Calculated properties

According to DFT (r2SCAN), lithium zinc oxide (Li2ZnO2) (P222, No. 16) has a density of 3.72 g/cm³, an energy above competing phases of 121 meV/atom and a cohesive energy of 3.80 eV/atom. According to DFT (r2SCAN), strontium manganese iron oxide (Sr2MnFeO6) (C2/m, No. 12) has a density of 5.37 g/cm³, an energy above competing phases of 12 meV/atom and a cohesive energy of 5.30 eV/atom. According to r²SCAN+U, Zn2CoSbO6 (R3, No. 146) has a density of 6.59 g/cm³. According to DFT (r2SCAN), yttrium zinc silicide (YZnSi) (I4_1md, No. 109) has a density of 5.15 g/cm³, an energy above competing phases of 14 meV/atom, a cohesive energy of 4.13 eV/atom and a states at Fermi level of 0.38 per eV per atom. According to DFT (r2SCAN), nickel cobalt gallium selenide (Ni2CoGaSe4) (Cm, No. 8) has a density of 5.57 g/cm³ and a cohesive energy of 3.76 eV/atom. At the DFT (r2SCAN) level, CoPS (cobalt phosphosulfide) (P2_1/c, No. 14) (spin polarization neglected) shows a density of 5.02 g/cm³ and a cohesive energy of 4.30 eV/atom. Experimentally, CoPS (pyrite-type derivative) has a density of 5.08 g/cm³ (298 K, tetragonal, X-ray density). At the DFT (r2SCAN) level, nickel osmium oxide (NiOs2O6) (P-31c, No. 163) shows a density of 9.72 g/cm³, an energy above competing phases of 22 meV/atom and a cohesive energy of 5.36 eV/atom. According to r²SCAN+U+rVV10, copper manganese fluoride (CuMnF5) (C2/c, No. 15) has a density of 4.08 g/cm³ and an energy above competing phases of 72 meV/atom. According to DFT-PBEsol, intermetallic CoNi11In6 (Cm, No. 8) has a density of 9.27 g/cm³ and a states at Fermi level of 0.81 per eV per atom. According to DFT-PBE, intermetallic Fe2NiPt (P4/mmm, No. 123) has a density of 11.93 g/cm³, an energy above competing phases of -17 meV/atom, a cohesive energy of 5.20 eV/atom and a states at Fermi level of 0.63 per eV per atom. According to DFT (r2SCAN), BiSnSbO6 (P6_322, No. 182) has a density of 7.25 g/cm³ and a cohesive energy of 4.37 eV/atom. At the DFT (r2SCAN) level, potassium praseodymium sulfide (K3PrS3) (R3c, No. 161) shows a density of 3.01 g/cm³ and an energy above competing phases of 21 meV/atom.